DFT results

r2SCAN ΔSCF on r2SCAN+rVV10 geometries predicts that an N atom (in a molecule with no bond to the surface; bonded to 2 C and Si; accepting an H bond from N; one of 2 alike) of intact adsorbed SiH2(NEt2)2 on β-Si<sub>3</sub>N<sub>4</sub>(0001) slab terminated by 6.0 NH<sub>2</sub> and 6.0 NH per square nanometer of surface (areal coverage of 0.67 per square nanometer) (remark: its lab check passed, but had no case like this) has an E<sub>B</sub>(N 1s) (adsorbate-free surface E<sub>vac</sub> = 0, calibrated to one experimental line) of 402.72 eV, a N 1s core-level shift with respect to the substrate line of 2.30 eV, an initial-state N 1s chemical shift referenced to the substrate signal of 1.62 eV and a relaxation contribution to the N 1s chemical shift with respect to the substrate peak of 0.68 eV.
PBEsol ΔSCF on r2SCAN+rVV10 geometries gives an N atom (in a molecule with no bond to the surface; bonded to 2 H and C; accepting an H bond from O, donating an H bond to O) of intact adsorbed MeNH2 on silanol-terminated SiO<sub>2</sub> (α-cristobalite, (101) face) with 4.9 single ≡Si–OH sites per nm² (areal coverage of 0.61 per square nanometer) (remark: its lab check passed, but had no case like this) an E<sub>B</sub>(N 1s) (adsorbate-free surface E<sub>vac</sub> = 0, calibrated to one experimental line) of 405.59 eV.